{"compound": "GaAl₂PAs₂", "space_group": "No. 119", "system": "+3.6% biaxial strain in the (001) plane, other dimensions held", "method": "HSE", "calculated lowest direct bandgap [eV]": 1.798}
{"compound": "ZnAlBiTe", "space_group": "R3m", "method": "HSE", "calculated lowest direct bandgap [eV]": 0.944}
{"compound": "BaBe₂P₂", "space_group": "No. 164", "method": "HSE", "calculated lowest direct bandgap [eV]": 1.068}
{"compound": "Ca₂SiO₄", "space_group": "No. 55", "method": "vdW-DF-cx", "calculated lowest direct bandgap [eV]": 3.506}